DFT results

When the step Si(OH)(NH2)2(N(SiH3)2) + H2O → Si(OH)2(NH2)2 + SiH3(NHSiH3) in aqueous medium (undissociated species, c = 1 mol/L, pure H2O as implicit solvent only) is calculated with r2SCAN-D4/SMD//B3LYP-D4 (remark: checked against only a few measurements), the Gibbs free energy change for the reaction at 25 °C is -42.3 kJ mol⁻¹. When a nonpolar o-phase (Pbcn) ZrO2 (111) film with 4 layers of metal ions and vacuum on both sides (Miller indices referred to a 5.0 × 5.6 × 5.2 Å cell, clean surface) is calculated with r2SCAN+rVV10 (remark: the same calculation in HSE06 missed its lab check; the Pbcn crystal isn't quite a minimum; it may have no barrier to the lower form; only metastable; the k-mesh can miss a band edge), the ionization energy from the bulk VBM averaged over both surfaces is 7.53 eV. When a surface Ru atom (bonded to 6 Al and 4 Ru, and to W of the adsorbate; 0.1 Å above the adsorbate-free surface's top heavy atom) beside reacted WF6 (split into F4W (on Al and Ru) and 2 × F (on Al and Ru)) on clean (110) surface of RuAl (surface coverage 1.00 nm⁻²) is calculated with r2SCAN ΔSCF on r2SCAN+rVV10 geometries (remark: its lab check passed, but had no case like this; other products may be lower), the ΔEB(Ru 3d5/2) relative to the substrate line is 0.83 eV, the Ru 3d5/2 BE shift from the substrate line (initial-state part only) is 0.64 eV and the final-state component of the Ru 3d5/2 CLS (referenced to the substrate line) is 0.19 eV. When an Al atom (bonded to 3 H and N) of gaseous trihydrido(trimethylamine)aluminium (AlH3(NMe3)) (single molecule in vacuum) is calculated with RPBE ΔSCF on r2SCAN+rVV10 geometries (remark: its lab check passed, but lacked some of these elements; its calibration, in a metal, may not carry over), the Al 2p3/2 photoelectron peak position on a vacuum-referenced binding-energy scale calibrated with one experimental line is 78.45 eV.